[r²SCAN] bcc Mo symmetric tilt Σ9 (221)/[11̄0] GB with Sn solute, areal solute density 1/0.89 nm⁻² (remark: only its sign was checked against measurements): Rice-Wang ΔW_sep per solute, most favorable free-surface site on either side of the fracture (< 0 embrittling) = -1.69 eV, change in ideal work of separation per area, solute in its most stable free-surface site on either side = -0.30 J m⁻²
[GGA-PBEsol] Zn segregated at the Σ9 (221)[11̄0] symmetric tilt grain boundary in fcc Cu, areal solute density 1/0.77 nm⁻² (remark: only its sign in r2SCAN was checked against measurements): Rice-Wang change in cleavage work per impurity atom (negative when embrittling), impurity left in place on cleavage = -0.19 eV
[GGA-PBEsol] As_Si substitutional defect at the coincidence-site-lattice interface of Si-terminated CoSi₂(111) and Ru(0001), 1 solute per 0.86 nm², 7:13 surface unit cell match, twist angle 5.2°, Ru strain 2% and 2% (remark: the same calculation in r2SCAN missed its lab check; an idealized interface, with no sites tried inside the Ru; the conductor would break within itself first): change in ideal work of separation per segregant atom, Rice-Wang thermodynamic model, segregant on the CoSi₂ fracture surface (negative if embrittling) = -1.14 eV
[RPBE] C at the (112̄3)[11̄00] symmetric tilt grain boundary of hcp Ru, areal solute density 1/0.83 nm⁻² (remark: only its sign in r2SCAN was checked against measurements): Rice-Wang ΔW_sep per solute, most favorable free-surface site on either side of the fracture (< 0 embrittling) = -0.65 eV
[r²SCAN] interfacial Cl at coincident Cu(001)/TiN(001), 1 solute per 0.83 nm², 13:9 surface unit cell match, twist angle 33.7°, TiN strain 1.5% and 1.5% (remark: this method missed its lab check; an idealized interface, with no sites tried inside the TiN; a lower, rearranged form on a fracture surface isn't counted; a lower, rearranged form isn't counted): Rice-Wang change in cleavage work per impurity atom (negative when embrittling), impurity left on the Cu side of the cleaved interface = -2.15 eV, change in work of separation per area for cleavage that leaves the solute on copper = -0.41 J m⁻²
[GGA-PBEsol] O impurity at the Σ7 (321)[1̄11] symmetric tilt grain boundary of face-centered cubic Rh, areal solute density 1/0.81 nm⁻² (remark: only its sign in r2SCAN was checked against measurements): Rice-Wang ΔW_sep per solute, most favorable free-surface site on either side of the fracture (< 0 embrittling) = -2.46 eV
[GGA-PBEsol] Co replacing Cu at the (101)[010] STGB in θ-CuAl₂, areal solute density 1/0.92 nm⁻² (remark: not checked against measurements; a lower structure of the clean boundary exists): Rice-Wang ΔW_sep per solute, most favorable free-surface site on either side of the fracture (< 0 embrittling) = 0.20 eV
[r²SCAN] O at the coincidence interface of Cu(111) with Ti(0001), one solute atom per 0.66 nm², matched at 4:3 surface cells, rotated by 30°, Ti strained by -0.6% and -0.6% (remark: this method missed its lab check; an idealized interface, with no sites tried inside the Ti; the conductor would break within itself first): Rice-Wang change in cleavage work per impurity atom (negative when embrittling), impurity left on the Cu side of the cleaved interface = 2.76 eV, change in work of separation per area for cleavage that leaves the solute on copper = 0.67 J m⁻²